With r²SCAN+rVV10, we obtain for the band of the rock of NH2 bonded to two Ir (2 modes per cell) at the reacting site after the step N2H4 → NH2* + NH2* (N2H4 dissociates at its N-N bond) on adsorbate-free Ir(111) (supercell cross-section 1.0 nm²) (remark: such values missed their lab check in r2SCAN+rVV10; the product may have lower forms) a harmonic wavenumber (intensity-weighted mean) of 739 cm-1 and a harmonic wavenumber with D in place of H of 554 cm-1.
With LDA on PBEsol geometries, we obtain for Ru randomly substituted for Ni in NiSi (nickel monosilicide) [No. 62] (12% of Ni sites, equivalent to 6.2 per 100 total lattice sites) (remark: a cell changed shape, which a film might not allow) a density of states at the Fermi level of 0.27 states/(eV atom).